According to ωB97X-D3(BJ), vapor-phase SiCl2 insertion into a bond of AlF3 producing Al(SiCl2F)F2 has a reaction entropy change ΔS at 298 K and a pressure of 1 bar of -142.4 J/(mol K) and a zero-point vibrational energy contribution to the heat of reaction of 6.1 kJ mol⁻¹.
According to ωB97X-D3(BJ), the gas-phase reaction HfCl4 + B(OH)(OSiH3)2 → Hf(OB(OSiH3)2)Cl3 + HCl (second reactant: a molecular model of boron's hydroxyl; surface modeled: silica) has a reaction entropy change ΔS at 298 K and a pressure of 1 bar of -14.6 J/(mol K) and a zero-point vibrational energy contribution to the heat of reaction of -12.0 kJ mol⁻¹.
According to ωB97X-D3(BJ), the formation of RhH2(acac) from Rh(acac) and H2 via gas-phase oxidative addition (acac: acetylacetonate) (remark: a ground state's spin is unsure; a species has a lower, rearranged form) has a reaction entropy change ΔS at 298 K and a pressure of 1 bar of -123.1 J/(mol K) and a zero-point vibrational energy contribution to the heat of reaction of 15.7 kJ mol⁻¹.
At the ωB97X-D3(BJ) level, the bimolecular oxidative-addition reaction between Co(CO)3(g) and SiH4(g) producing CoH(SiH3)(CO)3(g) (remark: the bond is only partly broken in the product) shows a reaction entropy change ΔS at 298 K and a pressure of 1 bar of -123.5 J/(mol K) and a zero-point vibrational energy contribution to the heat of reaction of 6.8 kJ mol⁻¹.
According to ωB97X-D3(BJ), the gas-phase ligand exchange CoCp2 + AlCl3 → CoCpCl + AlCpCl2 has a reaction entropy change ΔS at 298 K and a pressure of 1 bar of 43.3 J/(mol K) and a zero-point vibrational energy contribution to the heat of reaction of 0.9 kJ mol⁻¹.
At the ωB97X-D3(BJ) level, the gas-phase reaction WCl5 + Si(OOH)(OSiH3)3 → W(OOSi(OSiH3)3)Cl4 + HCl (second reactant: a molecular model of a hydroperoxide; surface modeled: silica) (remark: the new group bends back onto the metal, which a surface may not allow) shows a reaction entropy change ΔS at 298 K and a pressure of 1 bar of -59.6 J/(mol K) and a zero-point vibrational energy contribution to the heat of reaction of -10.1 kJ mol⁻¹.
According to ωB97X-D3(BJ), the gas-phase addition MoO2(acac)2 + HCl → MoO(acac)2(OH)Cl (acac: acetylacetonate) has a reaction entropy change ΔS at 298 K and a pressure of 1 bar of -143.5 J/(mol K) and a zero-point vibrational energy contribution to the heat of reaction of 11.3 kJ mol⁻¹.
According to ωB97X-D3(BJ), the gas-phase reaction WF6 + B(OH)(OSiH3)2 → W(OB(OSiH3)2)F5 + HF (second reactant: a molecular model of boron's hydroxyl; surface modeled: silica) has a reaction entropy change ΔS at 298 K and a pressure of 1 bar of 0.0 J/(mol K) and a zero-point vibrational energy contribution to the heat of reaction of -8.6 kJ mol⁻¹.
At the ωB97X-D3(BJ) level, vapor-phase SiCl2 insertion into a bond of AlH(CH3)2 producing Al(SiHCl2)(CH3)2 shows a reaction entropy change ΔS at 298 K and a pressure of 1 bar of -148.4 J/(mol K) and a zero-point vibrational energy contribution to the heat of reaction of 10.3 kJ mol⁻¹.
At the ωB97X-D3(BJ) level, the reaction of MoO2Br2 with CH3OH to form MoO2(CH3O)Br and HBr in the gas phase shows a reaction entropy change ΔS at 298 K and a pressure of 1 bar of -2.8 J/(mol K) and a zero-point vibrational energy contribution to the heat of reaction of -11.1 kJ mol⁻¹.
At the ωB97X-D3(BJ) level, the gas-phase formation of SiH3SiH2I and SiH3I from SiH2I2 and Si2H6 by silylation shows a reaction entropy change ΔS at 298 K and a pressure of 1 bar of 11.3 J/(mol K) and a zero-point vibrational energy contribution to the heat of reaction of 0.8 kJ mol⁻¹.
At the ωB97X-D3(BJ) level, the protonolysis reaction ScCl3 + HN(CH3)2 → Sc(N(CH3)2)Cl2 + HCl in the gas phase shows a reaction entropy change ΔS at 298 K and a pressure of 1 bar of -15.7 J/(mol K) and a zero-point vibrational energy contribution to the heat of reaction of -13.8 kJ mol⁻¹.
According to ωB97X-D3(BJ), the gas-phase reaction SiCl(CH3)3 + cyclo[OSiH2OSiH2] → Si(CH3)3(OSiH2OSiH2Cl) (second reactant: a molecular model of a siloxane ring of two Si; surface modeled: silica) has a reaction entropy change ΔS at 298 K and a pressure of 1 bar of -133.0 J/(mol K) and a zero-point vibrational energy contribution to the heat of reaction of 3.9 kJ mol⁻¹.
At the ωB97X-D3(BJ) level, vapor-phase SiH2 insertion into a bond of YCl3 producing Y(SiH2Cl)Cl2 (remark: the bond is only partly broken in the product) shows a reaction entropy change ΔS at 298 K and a pressure of 1 bar of -147.6 J/(mol K) and a zero-point vibrational energy contribution to the heat of reaction of 14.3 kJ mol⁻¹.
At the ωB97X-D3(BJ) level, the gas-phase formation of Cu(SiH3) and SiH3Cl from CuCl and Si2H6 by silylation shows a reaction entropy change ΔS at 298 K and a pressure of 1 bar of 4.9 J/(mol K) and a zero-point vibrational energy contribution to the heat of reaction of 1.3 kJ mol⁻¹.
According to ωB97X-D3(BJ), the homogeneous gas reaction BCl3 + SiH3 → BCl2 + SiH3Cl (abstraction route) has a reaction entropy change ΔS at 298 K and a pressure of 1 bar of 14.5 J/(mol K) and a zero-point vibrational energy contribution to the heat of reaction of 4.9 kJ mol⁻¹.